Compound, Space group, Case, Theory, Remark, ΔE_f [eV]
tetragonal Ti3Ag4, "I4/mmm, no. 139", "neutral Ag-on-Ti antisite defect (next to 6 Ag and 8 Ti), 35-site supercell, μ_Ag at the Ag-rich limit", GGA-PBEsol, -, 1.02
monoclinic YAgW2O8, "C2/m, no. 12", "neutral vacancy on the W sublattice (6-fold site), 24-atom cell, chemical potentials of the pure elements", WC, doubtful: it includes the strain energy of another functional's geometry, 11.32
trigonal CdZn2Se2Te, "P3m1, no. 156", "neutral vacancy on the Cd sublattice, 24-atom cell, chemical potentials of the pure elements", HSE, doubtful: it includes the strain energy of another functional's geometry, 3.77
tetragonal CoPtNi3Al3, "P4mm, no. 99", "neutral vacancy on the Co sublattice, 32-atom cell, chemical potentials of the pure elements", r2SCAN+rVV10, -, 1.21